Calculated properties

At the r²SCAN+rVV10 level, the (30-4) surface of GaAl4N5 (P21) shows a surface energy of 2.6 J/m².